DFT results

## ZnSnTa2O8 (P2, #3)
r2SCAN results
electron density-of-states effective mass: 1.64 m_0
lightest principal electron mass: 1.11 m_0
largest principal value of the conduction-band effective mass tensor: 2.85 m_0
interband spacing to the next-higher band at the electron band edge: 0.90 eV
hole DOS mass: 5.47 m_0
smallest principal effective mass of holes: 3.14 m_0